Simulation summary

Crystal & Symmetry & Functional & Result \\
\hline
tetragonal V4MoIr5 & P4/mmm & r2SCAN meta-GGA & unsigned on-site spin magnetic moment (V, w/ SOC) 0.72 μ_B; net spin magnetisation including spin-orbit coupling 3.07 μB per formula unit \\
monoclinic La4CoBi & C2/m & r2SCAN meta-GGA & electronic DOS at the Fermi energy 0.94 per eV per atom \\
monoclinic Ir3Zn & C2/m & r2SCAN meta-GGA & calculated Eg 0.0 eV \\
hexagonal MgPdGa & P-6m2 & r2SCAN meta-GGA & color coordinate L* 82; a* 3; b* (CIELAB color) 3; CIELAB chroma C* 4 \\
triclinic C18H20N2Se2 & P-1 & r2SCAN+rVV10 & elastic shear modulus 5.4 GPa; tensile modulus 14.0 GPa; transverse contraction ratio 0.31; ρ 1.75 g cm⁻³; bulk modulus B 11.0 GPa; Ranganathan–Ostoja-Starzewski anisotropy index 3.9 \\
monoclinic Ca2IrSi2 & C2/m & r2SCAN meta-GGA & formation energy from the elements -0.8 eV per atom \\
hexagonal Ba2Mg6In3 & P-62m & r2SCAN meta-GGA & electronic DOS at the Fermi energy 0.63 per eV per atom \\
rhombohedral Y2Zn12Ga5 & R-3m & r2SCAN meta-GGA & λ at the reflectance dip 560 nm; reflectance at the dip 67 % \\